Computed values

We ran HSE06 on Si substituting for C close to the interface between SiO2 and 4H-SiC(11-20) (in 4H-SiC, d = 3.8 Å from interface 1, site CN = 4 (Si)) (remark: one site in one model; one charge is only metastable; this method missed its lab check) and found that its transition level above valence band of 4H-SiC (+2/+1) is -0.17 eV, its transition level below conduction band of 4H-SiC (+2/+1) is 3.31 eV, its transition level above valence band of amorphous SiO2 (+2/+1) is 2.22 eV and its transition level below conduction band of amorphous SiO2 (+2/+1) is 5.25 eV.